Computed values

- AlSBr (P3m1): DFT-LDA (remark: doubtful: it includes the strain energy of another functional's geometry) E_form -1.31 eV atom⁻¹
- monoclinic CoWMo6 (C2/m): PET-OMat-S (machine-learned potential) (remark: not the ground state) E_form 0.10 eV atom⁻¹
- orthorhombic K4Ca2Cd2Bi3Sb (Fmm2): PET-MAD-S 1.6 (machine-learned potential) E_form -0.74 eV atom⁻¹
- PdCoSi2 (P21): GGA-PBEsol E_form -0.52 eV atom⁻¹
- Bi4O7 (P-1): DFT-LDA E_form -1.46 eV atom⁻¹
- tetragonal Nb2Co5Rh (I4/mmm): GGA-PBEsol E_form -0.24 eV atom⁻¹
- monoclinic ordered HgS0.25Se0.75 (Cm): DFT-LDA (remark: doubtful: it includes the strain energy of another functional's geometry) E_form -0.18 eV atom⁻¹
- HfZrTa4 (F-43m): r²SCAN E_form 0.10 eV atom⁻¹
- AlGaSe5 (I-4): SevenNet-0 (machine-learned potential) E_form -0.47 eV atom⁻¹
- monoclinic Ge6S2Te3Se (Cm): GGA-PBEsol E_form -0.17 eV atom⁻¹
- LaRh2Li4 (I4/mmm): r²SCAN E_form -0.07 eV atom⁻¹
- Ga7PAs6 (R3m): DFT-LDA (remark: doubtful: it includes the strain energy of another functional's geometry) E_form -0.32 eV atom⁻¹